{"compound": "Cd2ZnTe3", "space_group": "Cc", "system": "Cr on Zn's site", "method": "the study of a defect (r2SCAN+rVV10, against HSE06's band edges)", "E_form (mid-gap Fermi level, growth conditions favoring the defect) [eV]": 0.85, "mid-gap defect formation energy minimised over sites and allowed chemical potentials [eV]": 0.85}
{"compound": "Bi7Ta3O18", "space_group": "P1", "system": "Ni interstitial defect", "method": "the study of a defect (r2SCAN, against HSE06's band edges)", "E_form (mid-gap Fermi level, growth conditions favoring the defect) [eV]": 0.83, "interstitial E_f at EF = Eg/2 (elemental chemical potential) [eV]": 0.65}
{"compound": "Mg2GaSbN4", "space_group": "Pmn2_1", "system": "native Mg interstitial", "method": "the study of a defect (r2SCAN, against HSE06's band edges)", "E_form (mid-gap Fermi level, growth conditions favoring the defect) [eV]": 1.85, "interstitial E_f at EF = Eg/2 (elemental chemical potential) [eV]": 0.36}
{"compound": "BeGeAsP", "space_group": "Cc", "system": "Ga on As's site", "method": "the study of a defect (r2SCAN, against HSE06's band edges)", "E_form (mid-gap Fermi level, growth conditions favoring the defect) [eV]": 1.87}
{"compound": "ZnIn2SnAs4", "space_group": "I-42m", "system": "H interstitial defect", "method": "the study of a defect (r2SCAN+rVV10, against HSE06's band edges)", "E_form (mid-gap Fermi level, growth conditions favoring the defect) [eV]": 1.33}
{"compound": "GaAlAsP", "space_group": "R3m", "system": "substitutional Pd on the Al site", "method": "the study of a defect (r2SCAN, against HSE06's band edges)", "E_form (mid-gap Fermi level, growth conditions favoring the defect) [eV]": 2.21}
{"compound": "Ag2CdSiSe3S", "space_group": "Cm", "system": "P on S's site", "method": "the study of a defect (r2SCAN+rVV10, against HSE06's band edges)", "E_form (mid-gap Fermi level, growth conditions favoring the defect) [eV]": 0.71, "mid-gap defect formation energy minimised over sites and allowed chemical potentials [eV]": 0.71}
{"compound": "PZT 75/25 (Pb4Zr3TiO12)", "space_group": "I4mm", "system": "Sn interstitial defect", "method": "the study of a defect (r2SCAN, against HSE06's band edges, with one trapped carrier's self-interaction removed)", "E_form (mid-gap Fermi level, growth conditions favoring the defect) [eV]": 1.33, "interstitial E_f at EF = Eg/2 (elemental chemical potential) [eV]": 0.54}
{"compound": "fergusonite LuNbO4", "space_group": "C2/c", "system": "Cr on Lu's site", "method": "the study of a defect (r2SCAN, against HSE06's band edges)", "E_form (mid-gap Fermi level, growth conditions favoring the defect) [eV]": 1.33}
{"compound": "c-trizirconium tetranitride", "system": "Si interstitial defect", "method": "the study of a defect (r2SCAN, against HSE06's band edges)", "E_form (mid-gap Fermi level, growth conditions favoring the defect) [eV]": 6.30, "interstitial E_f at EF = Eg/2 (elemental chemical potential) [eV]": 3.31}
{"compound": "NiSi64", "space_group": "R-3m", "system": "F interstitial defect", "method": "the study of a defect (r2SCAN, against HSE06's band edges)", "E_form (mid-gap Fermi level, growth conditions favoring the defect) [eV]": 2.23, "interstitial E_f at EF = Eg/2 (elemental chemical potential) [eV]": -2.00}
{"compound": "LuTa3O9", "space_group": "P2_1/m", "system": "F interstitial defect", "method": "the study of a defect (r2SCAN, against HSE06's band edges)", "E_form (mid-gap Fermi level, growth conditions favoring the defect) [eV]": 1.72, "interstitial E_f at EF = Eg/2 (elemental chemical potential) [eV]": -1.24}
{"compound": "Ga4GeSb2Se", "space_group": "I-42m", "system": "Ni interstitial defect", "method": "the study of a defect (r2SCAN, against HSE06's band edges)", "E_form (mid-gap Fermi level, growth conditions favoring the defect) [eV]": 2.35, "interstitial E_f at EF = Eg/2 (elemental chemical potential) [eV]": 1.28}
{"compound": "aluminium nitride (AlN)", "system": "substitutional As on the N site", "method": "the study of a defect (r2SCAN, against HSE06's band edges)", "E_form (mid-gap Fermi level, growth conditions favoring the defect) [eV]": 3.72}
{"compound": "pyrochlore scandium pyrosilicate", "space_group": "Fd-3m", "system": "substitutional Al on the Si site", "method": "the study of a defect (r2SCAN, against HSE06's band edges, with one trapped carrier's self-interaction removed)", "E_form (mid-gap Fermi level, growth conditions favoring the defect) [eV]": -0.42}
{"compound": "Sb3AsS6", "space_group": "Pmc2_1", "system": "substitutional Ga on the As site", "method": "the study of a defect (r2SCAN+rVV10, against HSE06's band edges)", "E_form (mid-gap Fermi level, growth conditions favoring the defect) [eV]": 0.66}
{"compound": "Ag2ZnIn2S5", "space_group": "Cm", "system": "substitutional Cu on the Zn site", "method": "the study of a defect (r2SCAN, against HSE06's band edges)", "E_form (mid-gap Fermi level, growth conditions favoring the defect) [eV]": 0.04}
{"compound": "Ba5Ge2N6", "space_group": "C2/c", "system": "substitutional Cr on the Ge site", "method": "the study of a defect (r2SCAN, against HSE06's band edges, with one trapped carrier's self-interaction removed)", "E_form (mid-gap Fermi level, growth conditions favoring the defect) [eV]": 0.29, "mid-gap defect formation energy minimised over sites and allowed chemical potentials [eV]": 0.29}
{"compound": "Zn2Ga2O5", "space_group": "R3m", "system": "Co interstitial defect", "method": "the study of a defect (r2SCAN, against HSE06's band edges)", "E_form (mid-gap Fermi level, growth conditions favoring the defect) [eV]": 0.79, "interstitial E_f at EF = Eg/2 (elemental chemical potential) [eV]": 0.79}
{"compound": "K2SrTh2Mo6O24", "space_group": "P-1", "system": "substitutional As on the Mo site", "method": "the study of a defect (r2SCAN, against HSE06's band edges)", "E_form (mid-gap Fermi level, growth conditions favoring the defect) [eV]": 1.67}
{"compound": "zinc diazide (Zn(N3)2)", "space_group": "C2", "system": "H interstitial defect", "method": "the study of a defect (r2SCAN, against HSE06's band edges)", "E_form (mid-gap Fermi level, growth conditions favoring the defect) [eV]": 1.62}
{"compound": "SbAs3Te6", "space_group": "P21/m", "system": "interstitial F", "method": "the study of a defect (r2SCAN+rVV10, against HSE06's band edges)", "E_form (mid-gap Fermi level, growth conditions favoring the defect) [eV]": 0.76, "interstitial E_f at EF = Eg/2 (elemental chemical potential) [eV]": -2.48}
{"compound": "CsK2Au3Sb2", "space_group": "R-3m", "system": "native K interstitial", "method": "the study of a defect (r2SCAN+rVV10, against HSE06's band edges)", "E_form (mid-gap Fermi level, growth conditions favoring the defect) [eV]": 0.97, "interstitial E_f at EF = Eg/2 (elemental chemical potential) [eV]": 0.38}
{"compound": "Hg3CdTe4", "space_group": "P-43m", "system": "S interstitial defect", "method": "the study of a defect (r2SCAN+rVV10, against HSE06's band edges)", "E_form (mid-gap Fermi level, growth conditions favoring the defect) [eV]": 1.63, "interstitial E_f at EF = Eg/2 (elemental chemical potential) [eV]": 1.09}